* Ba2YInSe5 (100) [No. 36], outermost layer Ba2YInSe5, subsurface Ba2YInSe5, from the bulk band edges: r2SCAN+rVV10 E_vac − E_VBM 5.10 eV
* Zn2Ge2AsP3 (001) [No. 5], outermost layer a half layer of As, subsurface Zn, from the bulk band edges: HSE E_vac − E_VBM 4.98 eV
* Mg5Se4S (105) [No. 71], outermost layer Mg5Se4S, subsurface Mg5Se4S, from the bulk band edges: HSE E_vac − E_VBM 5.47 eV
* orthorhombic antiperovskite Sr3SiO (010), outermost layer a half layer of Sr, subsurface O, from the bulk band edges: r2SCAN+rVV10 E_vac − E_VBM 2.02 eV
* Na3AlH6 [P21/c], (010) surface, ending in H over H, from the bulk band edges: r²SCAN E_vac − E_VBM 5.31 eV
* ZnScInS4 (001) [No. 74], outermost layer a half layer of Zn, subsurface In2S4, from the bulk band edges: HSE E_vac − E_VBM 6.97 eV
* α-calcium nitride (211), outermost layer a half layer of Ca2N2, subsurface CaN, from the bulk band edges: r²SCAN E_vac − E_VBM 3.15 eV
* 33R-silicon carbide (10-11) [No. 160], outermost layer SiC, subsurface SiC and SiC, from the bulk band edges: HSE E_vac − E_VBM 6.33 eV [measured: SiC (cubic, F-43m): ionisation energy = 7 eV (photoemission threshold)]
* SnP2N4 (110) [No. 35], outermost layer a half layer of Sn2N4, subsurface 2 P, from the bulk band edges: r²SCAN E_vac − E_VBM 5.86 eV
* ScIn(PO4)2 (110) [No. 119], outermost layer 2 O, subsurface ScP, from the bulk band edges: r²SCAN E_vac − E_VBM 8.59 eV
* WMo3Se8 (0001) [No. 187], outermost layer Se, subsurface Mo, Se, Se, Mo, Se, Se and W, from the bulk band edges: r2SCAN+rVV10 E_vac − E_VBM 5.15 eV
* TiBO3 [C2/c], (111) surface, ending in O over TiBO, from the bulk band edges: r2SCAN+U E_vac − E_VBM 4.89 eV
* chalcopyrite GaAlP2 (110), outermost layer GaAlP2, subsurface GaAlP2, from the bulk band edges: HSE E_vac − E_VBM 5.99 eV
* Li5NbO5 (010) [No. 12], outermost layer Li5NbO5, subsurface Li5NbO5, from the bulk band edges: HSE E_vac − E_VBM 6.49 eV
* sodium ditellurite (100) [No. 15], outermost layer O, subsurface NaO, from the bulk band edges: HSE E_vac − E_VBM 6.16 eV
* CaMg2Bi2 (10-11) [No. 164], outermost layer Mg, subsurface Bi, from the bulk band edges: HSE E_vac − E_VBM 3.77 eV